DFT results

Crystal  Case  Method  Remark  Segregation energy at the most stable site, relative to the most stable site in bulk Ir (negative = bound) [eV]
Mn-doped Σ3 (112)[1-10] symmetric tilt grain boundary of fcc Ir  solute coverage 1.38 atoms/nm²  DFT-PBEsol  the same calculation in r2SCAN missed its lab check  -0.02